Computed values

Calculations on the aqueous conversion of [Sn(C6H4O2)2(H2O)2] (distorted octahedral, singlet, ligand bound by 4 phenolic O) to [Sn(C6H4O2)(C6H5O2)(OH)(H2O)2] (octahedral, singlet, ligand bound by 3 phenolic O, protonated at phenolic O) (balanced by liquid water; ligand, in any protonation state: catecholate) with LC-ωPBE-D3(BJ)/SMD//B3LYP-D4 with no outer waters (remark: not checked against measurements) yield a standard-state Gibbs free energy change (25 °C) of 17.6 kJ/mol. Calculations on Se on Si's site next to Te on Si's site in diamond cubic Si (space group Fd-3m) (net spin 0 μB at charge +2 and 1 μB at charge +1) with DD-r²SCAN (remark: such barriers missed their lab check, and real ones can be far lower) yield a Marcus barrier for electron capture in charge state +2 of 1.12 eV. Calculations on the etch step (*N)2(*NH)HfF + HF(g) → (*N)2HfF2···*NH2 (HF adding across the Hf-N back bond (to *NH); Hf in place of the reacting Si atom; the site also has a dative bond to *NH) on NH₂/NH-terminated β-Si₃N₄(0001) (6.0 NH₂/nm², 6.0 NH/nm²) (computational cell spanning 1.50 nm² in the surface plane) with rev-vdW-DF2//r²SCAN+rVV10 (remark: not checked against measurements) yield a reactant adsorption energy (negative if bound) of -0.75 eV and a reaction energy ΔE_r (product relative to isolated reactants) of -1.53 eV. Calculations on ZrN (space group Fm-3m) (in shear on (110) along [001], other stresses relaxed) with r2SCAN (remark: past the first instability in r2SCAN) yield a Cauchy shear stress τ under 35% shear deformation of 48.1 GPa, a Cauchy shear stress τ under 38.5% shear deformation of 50.6 GPa, a Cauchy shear stress τ under 42% shear deformation of 51.7 GPa and a Cauchy shear stress τ under 43.8% shear deformation of 51.6 GPa.